{"formula": "monoclinic CdMg2Zn2Te5", "sg": "Pm, no. 6", "xc": "PET-OMat-S (machine-learned potential)", "transverse wave speed c_T in a polycrystalline solid [km/s]": 1.820, "Debye temperature Θ_D from the average sound velocity [K]": 189.3}
{"formula": "monoclinic Al4B2O", "sg": "Cm, no. 8", "xc": "MACE-MPA-0 (machine-learned potential)", "transverse wave speed c_T in a polycrystalline solid [km/s]": 3.505, "Debye temperature Θ_D from the average sound velocity [K]": 478.0}
{"formula": "Zn4ZrSnSiGeN8", "sg": "P1", "xc": "PET-MAD-S 1.6+D3(BJ) (machine-learned potential)", "transverse wave speed c_T in a polycrystalline solid [km/s]": 3.655, "Debye temperature Θ_D from the average sound velocity [K]": 530.9}
{"formula": "Cd4ZnHgTe6", "sg": "Pm", "xc": "Stillinger-Weber (force field)", "transverse wave speed c_T in a polycrystalline solid [km/s]": 1.756, "Debye temperature Θ_D from the average sound velocity [K]": 182.5}
{"formula": "Cr12CdHgGe2", "sg": "Fm-3", "xc": "PET-OMat-S (machine-learned potential)", "transverse wave speed c_T in a polycrystalline solid [km/s]": 2.966, "Debye temperature Θ_D from the average sound velocity [K]": 421.3}
{"formula": "monoclinic Cd3InGaSnO8", "sg": "Cm, no. 8", "xc": "MACE-MPA-0 (machine-learned potential)", "transverse wave speed c_T in a polycrystalline solid [km/s]": 2.287, "Debye temperature Θ_D from the average sound velocity [K]": 318.1}
{"formula": "AlInGa4P3As3", "sg": "P1", "xc": "GFN1-xTB (tight binding)", "transverse wave speed c_T in a polycrystalline solid [km/s]": 2.670, "Debye temperature Θ_D from the average sound velocity [K]": 311.4}
{"formula": "orthorhombic PdPt3S4", "sg": "Fmmm, no. 69", "xc": "PBEsol", "transverse wave speed c_T in a polycrystalline solid [km/s]": 1.806, "Debye temperature Θ_D from the average sound velocity [K]": 230.8}
{"formula": "monoclinic ordered CdAs1.5P0.5", "sg": "C2, no. 5", "xc": "PBEsol", "transverse wave speed c_T in a polycrystalline solid [km/s]": 1.992, "Debye temperature Θ_D from the average sound velocity [K]": 230.1}
{"formula": "rhombohedral LiCuBi2O6", "sg": "R32, no. 155", "xc": "MACE-MPA-0 (machine-learned potential)", "transverse wave speed c_T in a polycrystalline solid [km/s]": 2.140, "Debye temperature Θ_D from the average sound velocity [K]": 300.8}
{"formula": "tetragonal Pt5Rh3", "sg": "I4/mmm, no. 139", "xc": "PET-OMAD-S (machine-learned potential)", "transverse wave speed c_T in a polycrystalline solid [km/s]": 2.390, "Debye temperature Θ_D from the average sound velocity [K]": 327.8}
{"formula": "monoclinic Zn2Ge2AsP3", "sg": "C2, no. 5", "xc": "r²SCAN+D3(BJ)", "transverse wave speed c_T in a polycrystalline solid [km/s]": 3.415, "Debye temperature Θ_D from the average sound velocity [K]": 413.8}
{"formula": "ZrTaVSi6", "sg": "P2", "xc": "MACE-MPA-0 (machine-learned potential)", "transverse wave speed c_T in a polycrystalline solid [km/s]": 4.431, "Debye temperature Θ_D from the average sound velocity [K]": 599.0}
{"formula": "monoclinic Zn3CdTeSe2S", "sg": "Cm, no. 8", "xc": "Stillinger-Weber (force field)", "transverse wave speed c_T in a polycrystalline solid [km/s]": 2.464, "Debye temperature Θ_D from the average sound velocity [K]": 281.5}
{"formula": "orthorhombic HfTiNi2Sn2", "sg": "Pmn2_1, no. 31", "xc": "PBE", "transverse wave speed c_T in a polycrystalline solid [km/s]": 2.870, "Debye temperature Θ_D from the average sound velocity [K]": 359.9}
{"formula": "monoclinic HfTiV2O8", "sg": "Pm, no. 6", "xc": "PET-OMat-S (machine-learned potential)", "transverse wave speed c_T in a polycrystalline solid [km/s]": 2.636, "Debye temperature Θ_D from the average sound velocity [K]": 339.0}